Simulation summary

| crystal | symmetry | case | functional | energy of the disordered local moment (DLM) state above the ordered state [meV per spin] | retention of local moment size upon spin disordering [%] | pressure difference Δp (magnetically disordered minus ordered) [GPa] |
|---|---|---|---|---|---|---|
| Mn3FeSb4 | P-3m1 | transition: Curie | PBE | 58 | 97 | -0.9 |
| rhombohedral lanthanum manganite | - | transition: Curie | r2SCAN | 148 | 97 | -0.6 |
| Fe$_2$CuS$_3$ | Cc | transition: Néel | r2SCAN | 168 | 100 | 0.7 |
| cubic quadruple perovskite Mn$_7$LaO$_{12}$ | - | transition: Curie | r2SCAN | 84 | 97 | -2.0 |
| FeGeP$_2$ | I$\bar{4}$2d | transition: Néel | PBE | 153 | 90 | -0.4 |
| Ir$_6$FeMn$_3$ | P4/mmm | transition: Curie | r2SCAN | 144 | 100 | 1.4 |
| Mn$_4$La$_5$Si$_4$H$_6$ | I4/mmm | transition: Néel | PBE | 71 | 89 | -1.2 |
| iron(III) antimonate | I4$_1$md | transition: Néel | r2SCAN+U | 42 | 100 | 0.3 |